DFT results

Q: What does r2SCAN and r2SCAN+rVV10 give for AsS2 (#4) (remark: signs depend on the cell's orientation)?
A: The r22^ion is -0.58 pm/V, the r12^ion is -0.23 pm/V, the r32^ion is -0.34 pm/V, the r43^ion is -0.31 pm/V, the r61^ion is -0.13 pm/V and the r41^ion is 0.18 pm/V.

Task: estimate the r2SCAN result for CuMgP2O7 (#2) (at 600 kelvin).
Answer: lattice thermal conductivity along the a axis 2.6 W/(m K), κ_ph ∥ b 2.9 W/(m K) and κ_L along c 2.1 W/(m K)

Q: What does r2SCAN + spin-orbit coupling give for Cu2ZnIn2S5 (Cm) (remark: The undoped crystal's own electrons and holes change the coefficient by 10 μV/K or more up to 10¹⁹ per cm³ at 600 K and up to 10²⁰ at 900 K, and the second set's often at heavier doping and lower temperature too. Those values, of which some even have their sign reversed, hang on the gap, and on giving electrons and holes the same relaxation time. r2SCAN usually makes a gap too narrow. HSE06 gives these bands a gap of 1.17 eV)?
A: The intrinsic carrier concentration at 300 K is 1.9e+16 cm⁻³, the intrinsic carrier concentration at 600 K is 1e+18 cm⁻³ and the intrinsic carrier concentration at 900 K is 5.3e+18 cm⁻³.

Q: What does r2SCAN give for Sr5CaAl2O8F2 (Fmm2)?
A: The powder SHG coefficient is 0.07 pm/V, the largest nonlinear optical coefficient d with fundamental and second harmonic polarised in the same direction is 0.12 pm/V and the nonlinear optical Miller delta δ_M is 0.006 pm/V.

Q: What does r2SCAN give for layered perovskite Ca3Ti2O7?
A: The pressure shift rate of the highest-frequency vibrational mode is 6.7 cm-1/GPa, the Grüneisen constant of the highest-frequency vibration is 1.28 and the B_0 is 155 GPa.

Q: What does r2SCAN give for Ba2La3Si3O12F (#176) (at 600 kelvin)?
A: The cubic anharmonic force as a percentage of the harmonic force at classical thermal displacements is 20, the 4ph percentage of the scattering rate of heat-carrying modes is 13 and the percentage contribution of tunneling to thermal conductivity is 35.

Q: What does r2SCAN+rVV10 give for ZrS2 (P63mc)?
A: The centroid of the Zr-projected phonon DOS is 153 cm⁻¹ and the centroid of the S-projected phonon DOS is 252 cm⁻¹.

Q: What does HSE06 + spin-orbit coupling give for electrons in red copper oxide (Cu2O) (#63)?
A: The largest ratio of power factor to scattering time at 300 K is 5.5 ×10¹⁰ W/(m K² s), the largest ratio of power factor to scattering time at 600 K is 15 ×10¹⁰ W/(m K² s) and the largest ratio of power factor to scattering time at 900 K is 26 ×10¹⁰ W/(m K² s).

Task: estimate the r2SCAN result for bismuth vanadium tetraoxide (BiVO4) (#5).
Answer: high-frequency dielectric constant ε_∞ 4.53, phonon contribution to the static permittivity 12.7, refractive index (RI) 2.13, optical birefringence 0.287, reflectance in the transparent region below the gap 0.130 and electronic contribution to the polarizability 12.0 Å³ per formula unit
When BiVO4 (phase not stated) is measured, the refractive index is 2.45 (at 670 nm, mean index).

Q: What does r2SCAN give for ZnB2S4O16 (#14)?
A: The maximum polar-mode LO frequency ω_LO is 1414 cm⁻¹.

Task: estimate the r2SCAN+U result for Ca2MnFeO5 (#62) (remark: without LO-TO splitting).
Answer: top zone-centre optical mode 760 cm⁻¹

Q: What does r2SCAN give for α-sodium disulphide (remark: signs depend on the cell's orientation)?
A: The r11^el is 0.14 pm/V.

Q: What does r2SCAN give for Tl2TiO3 (#62)?
A: The centroid of the Tl-projected phonon DOS is 59 cm⁻¹, the centroid of the Ti-projected phonon DOS is 347 cm⁻¹ and the centroid of the O-projected phonon DOS is 374 cm⁻¹.

Q: What does r2SCAN give for CaSnWO6 (#163)?
A: The square root of the per-axis mean-square displacement (MSD) of Ca at 298 K is 0.092 Å, the square root of the per-axis mean-square displacement (MSD) of Sn at 298 K is 0.078 Å, the square root of the per-axis mean-square displacement (MSD) of W at 298 K is 0.077 Å and the square root of the per-axis mean-square displacement (MSD) of O at 298 K is 0.090 Å.

Q: What does r2SCAN give for the Ta 4f core level of B-Ta2O5 (C2/c) (reference: tantalum, in space group 229)?
A: The E_B measured from E_VBM is 23.54 eV, the core-level binding energy shift is 1.94 eV, the initial-state CLS is 0.17 eV and the core-level shift due to final-state effects is 1.77 eV.

Task: estimate the r2SCAN + spin-orbit coupling result for holes in Y2VO4(PO4) (#119).
Answer: thermoelectric power at 900 K and a carrier density of 1e+18 cm⁻³ 867 μV/K, thermoelectric power at 900 K and a carrier density of 1e+19 cm⁻³ 668 μV/K, thermoelectric power at 900 K and a carrier density of 1e+20 cm⁻³ 470 μV/K and thermoelectric power at 900 K and a carrier density of 1e+21 cm⁻³ 276 μV/K

Q: What does HSE06 + spin-orbit coupling give for electrons in Ga2Se5 (#87)?
A: The thermoelectric power at 600 K and a carrier density of 1e+18 cm⁻³ is -626 μV/K, the thermoelectric power at 600 K and a carrier density of 1e+19 cm⁻³ is -429 μV/K, the thermoelectric power at 600 K and a carrier density of 1e+20 cm⁻³ is -246 μV/K and the thermoelectric power at 600 K and a carrier density of 1e+21 cm⁻³ is -97 μV/K.

Q: What does PBEsol + spin-orbit coupling give for α-hafnium metal?
A: The ω_p is 4.1 eV, the root mean square electron velocity on the Fermi surface is 0.43 ×10⁶ m/s, the D(E_F) including both spins is 0.74 per eV per atom, the λ_e-ph is 0.42, the transport EPC parameter is 0.47 and the phonon energy ħω where cumulative λ_tr(ω) reaches λ_tr/2 is 11 meV.
In experiments on Hf (P63/mmc), the electron–phonon coupling constant is 0.34 (by McMillan's formula, from Tc and Debye temperature, mu* = 0.13).

Task: estimate the r2SCAN result for Li2VO2(PO4) (Pna21) (remark: signs depend on the cell's orientation).
Answer: e15 component of the piezoelectric stress tensor 0.07 C m⁻², e24 component of the piezoelectric stress tensor 0.48 C m⁻², e31 component of the piezoelectric stress tensor 0.15 C m⁻², e32 component of the piezoelectric stress tensor 0.33 C m⁻² and e33 component of the piezoelectric stress tensor 0.05 C m⁻²

Task: estimate the HSE06 result for CsErSiS4 (#19).
Answer: high-frequency dielectric constant ε_∞ 4.20, refractive index (RI) 2.05, optical birefringence 0.188, reflectance in the transparent region below the gap 0.119 and electronic contribution to the polarizability 22.5 Å³ per formula unit

Q: What does r2SCAN give for NaAlP2S6 (#43)?
A: The wavenumber ν̃ of the most intense IR line is 593 cm⁻¹, the intensity of the strongest IR band is 418 km/mol, the combined IR intensity of all vibrational modes is 3393 km/mol and the maximum polar-mode LO frequency ω_LO is 617 cm⁻¹.

Task: estimate the r2SCAN + spin-orbit coupling result for holes in Ba2Ca2P2O (#139) (remark: The undoped crystal's own electrons and holes change the coefficient by 10 μV/K or more up to 10¹⁸ per cm³ at 900 K, and the second set's often at heavier doping and lower temperature too. Those values hang on the gap, and on giving electrons and holes the same relaxation time. r2SCAN usually makes a gap too narrow. HSE06 gives these bands a gap of 1.09 eV).
Answer: maximum power factor per unit relaxation time (PF/τ) for Seebeck magnitudes ≥ 100 μV/K at 300 K 6.2 ×10¹⁰ W/(m K² s)

Task: estimate the HSE06 + spin-orbit coupling result for holes in Ba2Ca2P2Se (#139).
Answer: thermoelectric power at 600 K and a carrier density of 1e+18 cm⁻³ 613 μV/K, thermoelectric power at 600 K and a carrier density of 1e+19 cm⁻³ 415 μV/K, thermoelectric power at 600 K and a carrier density of 1e+20 cm⁻³ 221 μV/K and thermoelectric power at 600 K and a carrier density of 1e+21 cm⁻³ 75 μV/K

Task: estimate the HSE06 result for huntite-type yttrium chromium borate.
Answer: high-frequency dielectric constant ε_∞ 3.69, refractive index (RI) 1.92, optical birefringence 0.087, reflectance in the transparent region below the gap 0.099 and electronic contribution to the polarizability 21.9 Å³ per formula unit

Task: estimate the r2SCAN result for Sr2Al6O11 (Pnnm).
Answer: % change in a per 1% change in cell volume 0.26, percentage b-axis strain at 1% volumetric strain 0.48 and percent change in lattice parameter c per 1% change in volume 0.26

Task: estimate the r2SCAN result for Mg3IrO6 (#148).
Answer: % change in a per 1% change in cell volume 0.30 and percent change in lattice parameter c per 1% change in volume 0.40

Q: What does HSE06 + spin-orbit coupling give for electrons in Sc2O2Se (#194)?
A: The thermoelectric power at 600 K and a carrier density of 1e+18 cm⁻³ is -603 μV/K, the thermoelectric power at 600 K and a carrier density of 1e+19 cm⁻³ is -405 μV/K, the thermoelectric power at 600 K and a carrier density of 1e+20 cm⁻³ is -215 μV/K and the thermoelectric power at 600 K and a carrier density of 1e+21 cm⁻³ is -68 μV/K.

Q: What does r2SCAN+rVV10 give for Sr2CaMgSe4 (#10)?
A: The centroid of the Sr-projected phonon DOS is 123 cm⁻¹, the centroid of the Ca-projected phonon DOS is 185 cm⁻¹, the centroid of the Mg-projected phonon DOS is 157 cm⁻¹ and the centroid of the Se-projected phonon DOS is 127 cm⁻¹.

Q: What does r2SCAN give for elpasolite-type (NH4)2NaAlF6 (remark: has imaginary modes; without LO-TO splitting)?
A: The top zone-centre optical mode is 3490 cm⁻¹.

Task: estimate the r2SCAN + spin-orbit coupling result for electrons in Ba3In4O9 (R32).
Answer: thermoelectric power at 300 K and a carrier density of 1e+18 cm⁻³ -330 μV/K, thermoelectric power at 300 K and a carrier density of 1e+19 cm⁻³ -149 μV/K and thermoelectric power at 300 K and a carrier density of 1e+20 cm⁻³ -40 μV/K

Q: What does HSE06 + spin-orbit coupling give for holes in ThZr2F12 (#12) (remark: The holes are so heavy that they may hop rather than move in bands, which the calculation assumes)?
A: The largest ratio of power factor to scattering time at 300 K is 8.1 ×10¹⁰ W/(m K² s), the largest ratio of power factor to scattering time at 600 K is 6.9 ×10¹⁰ W/(m K² s) and the largest ratio of power factor to scattering time at 900 K is 6.1 ×10¹⁰ W/(m K² s).

Task: estimate the r2SCAN+rVV10 and r2SCAN result for Ba2SnS4 (#40).
Answer: elastic constant C11 55.2 GPa, elastic constant C12 21.7 GPa, elastic constant C13 28.7 GPa, elastic constant C22 43.4 GPa, elastic constant C23 18.4 GPa and elastic constant C33 76.0 GPa